According to CCSD(T)//PBE0-D3(BJ), the gas-phase reaction RhCp(chd) → Rh(chd) + Cp (chd: 1,3-cyclohexadiene) (remark: not checked against measurements; a structure keeps a stray imaginary mode) has a bond strength as the dissociation enthalpy at T = 298 K of 474.1 kJ mol⁻¹.
At the r2SCAN-D4//PBE0-D3(BJ) level, the gas-phase reaction SiCl3(StBu) → SiCl3 + StBu (remark: not checked against measurements) shows a bond strength as the dissociation enthalpy at T = 298 K of 342.1 kJ mol⁻¹.
At the ωB97M(2)//PBE0-D3(BJ) level, the gas-phase reaction TeEt2 → TeEt + Et shows a bond strength as the dissociation enthalpy at T = 298 K of 221.5 kJ mol⁻¹.
At the ωB97M-V//PBE0-D3(BJ) level, the gas-phase reaction SnH2 → SnH + H (remark: spin-orbit coupling is treated only roughly) shows a bond strength as the dissociation enthalpy at T = 298 K of 252.6 kJ mol⁻¹, a ΔrG (298 K, 1 bar) of 223 kJ mol⁻¹, a ΔrG (500 K, 1 bar) of 203 kJ mol⁻¹ and a ΔrG (700 K, 1 bar) of 182 kJ mol⁻¹.
At the r2SCAN-D4//PBE0-D3(BJ) level, the gas-phase reaction ReCp(CO)3 → ReCp(CO)2 + CO (remark: not checked against measurements) shows a bond strength as the dissociation enthalpy at T = 298 K of 311.3 kJ mol⁻¹.
At the PBE0-D3(BJ) level, the gas-phase reaction WOF4(OH2) → WOF4 + H2O (remark: this method missed its lab check) shows a bond strength as the dissociation enthalpy at T = 298 K of 65.6 kJ mol⁻¹ and a ΔS_rxn at 298 K and 1 bar of 126 J/(mol K).
According to ωB97M-V//PBE0-D3(BJ), the gas-phase reaction Ni(allyl)2 → Ni(allyl) + allyl (remark: not checked against measurements; unsure, as CCSD(T) disagrees) has a bond strength as the dissociation enthalpy at T = 298 K of 320.9 kJ mol⁻¹, a ΔrG (298 K, 1 bar) of 261 kJ mol⁻¹, a ΔrG (500 K, 1 bar) of 219 kJ mol⁻¹ and a ΔrG (700 K, 1 bar) of 179 kJ mol⁻¹.
According to r2SCAN-D4//PBE0-D3(BJ), the gas-phase reaction BiH2(NMe2) → BiH2 + NMe2 (remark: not checked against measurements) has a bond strength as the dissociation enthalpy at T = 298 K of 144.5 kJ mol⁻¹.
At the ωB97M-V//PBE0-D3(BJ) level, the gas-phase reaction AgCl(SMe2) → AgCl + Me2S (remark: not checked against measurements) shows a bond strength as the dissociation enthalpy at T = 298 K of 119.8 kJ mol⁻¹, a ΔrG (298 K, 1 bar) of 78 kJ mol⁻¹, a ΔrG (500 K, 1 bar) of 48 kJ mol⁻¹ and a ΔrG (700 K, 1 bar) of 19 kJ mol⁻¹.
According to ωB97M-V//PBE0-D3(BJ), the gas-phase reaction InMe2(OPh) → InMe2 + OPh (remark: not checked against measurements) has a bond strength as the dissociation enthalpy at T = 298 K of 284.0 kJ mol⁻¹, a ΔrG (298 K, 1 bar) of 232 kJ mol⁻¹, a ΔrG (500 K, 1 bar) of 193 kJ mol⁻¹ and a ΔrG (700 K, 1 bar) of 155 kJ mol⁻¹.
According to CCSD(T)//PBE0-D3(BJ), the gas-phase reaction CuCl(NCMe) → CuCl + MeCN (NCMe: acetonitrile) has a bond strength as the dissociation enthalpy at T = 298 K of 186.2 kJ mol⁻¹.
According to CCSD(T)//PBE0-D3(BJ), the gas-phase reaction Ni(vtms)(CO)3 → Ni(vtms)(CO)2 + CO (vtms: vinyltrimethylsilane) has a bond strength as the dissociation enthalpy at T = 298 K of 76.7 kJ mol⁻¹.
According to r2SCAN-D4//PBE0-D3(BJ), the gas-phase reaction HfCl3(Me-amd) → HfCl2(Me-amd) + Cl (Me-amd: N,N'-dimethylacetamidinato) (remark: not checked against measurements) has a bond strength as the dissociation enthalpy at T = 298 K of 499.0 kJ mol⁻¹.
At the ωB97M(2)//PBE0-D3(BJ) level, the gas-phase reaction CrF → Cr + F shows a bond strength as the dissociation enthalpy at T = 298 K of 487.2 kJ mol⁻¹.
According to PBE0-D3(BJ), the gas-phase reaction Sn(Me-amd)2 → Sn(Me-amd) + Me-amd (Me-amd: N,N'-dimethylacetamidinato) (remark: not checked against measurements) has a bond strength as the dissociation enthalpy at T = 298 K of 287.1 kJ mol⁻¹ and a ΔS_rxn at 298 K and 1 bar of 188 J/(mol K).
At the ωB97M-V//PBE0-D3(BJ) level, the gas-phase reaction MoO2(tBu-amd)2 → MoO2(tBu-amd) + tBu-amd (tBu-amd: N,N'-di-tert-butylacetamidinato) (remark: not checked against measurements) shows a bond strength as the dissociation enthalpy at T = 298 K of 246.2 kJ mol⁻¹, a ΔrG (298 K, 1 bar) of 170 kJ mol⁻¹, a ΔrG (500 K, 1 bar) of 117 kJ mol⁻¹ and a ΔrG (700 K, 1 bar) of 65 kJ mol⁻¹.
At the ωB97M(2)//PBE0-D3(BJ) level, the gas-phase reaction MgCp2(NHMe2) → MgCp2 + HNMe2 (remark: not checked against measurements) shows a bond strength as the dissociation enthalpy at T = 298 K of 51.9 kJ mol⁻¹.
At the ωB97M(2)//PBE0-D3(BJ) level, the gas-phase reaction SiI3 → SiI2 + I shows a bond strength as the dissociation enthalpy at T = 298 K of 144.0 kJ mol⁻¹.
At the PBE0-D3(BJ) level, the gas-phase reaction NI2 → NI + I (remark: not checked against measurements) shows a bond strength as the dissociation enthalpy at T = 298 K of 128.0 kJ mol⁻¹ and a ΔS_rxn at 298 K and 1 bar of 114 J/(mol K).
At the PBE0-D3(BJ) level, the gas-phase reaction SnHMe3 → SnMe3 + H shows a bond strength as the dissociation enthalpy at T = 298 K of 308.3 kJ mol⁻¹ and a ΔS_rxn at 298 K and 1 bar of 118 J/(mol K).
According to CCSD(T)//PBE0-D3(BJ), the gas-phase reaction ScCp2(OMe) → ScCp2 + OMe (remark: not checked against measurements) has a bond strength as the dissociation enthalpy at T = 298 K of 456.5 kJ mol⁻¹.
According to ωB97M-V//PBE0-D3(BJ), the gas-phase reaction BCl2(OH) → BCl(OH) + Cl (remark: not checked against measurements) has a bond strength as the dissociation enthalpy at T = 298 K of 509.3 kJ mol⁻¹, a ΔrG (298 K, 1 bar) of 469 kJ mol⁻¹, a ΔrG (500 K, 1 bar) of 441 kJ mol⁻¹ and a ΔrG (700 K, 1 bar) of 413 kJ mol⁻¹.
At the PBE0-D3(BJ) level, the gas-phase reaction Ru(CO)4(NCMe) → Ru(CO)4 + MeCN (NCMe: acetonitrile) (remark: this method missed its lab check) shows a bond strength as the dissociation enthalpy at T = 298 K of 88.5 kJ mol⁻¹ and a ΔS_rxn at 298 K and 1 bar of 153 J/(mol K).
At the ωB97M-V//PBE0-D3(BJ) level, the gas-phase reaction Si(vinyl)(NMe2)3 → Si(NMe2)3 + vinyl (remark: not checked against measurements) shows a bond strength as the dissociation enthalpy at T = 298 K of 432.1 kJ mol⁻¹, a ΔrG (298 K, 1 bar) of 374 kJ mol⁻¹, a ΔrG (500 K, 1 bar) of 334 kJ mol⁻¹ and a ΔrG (700 K, 1 bar) of 295 kJ mol⁻¹.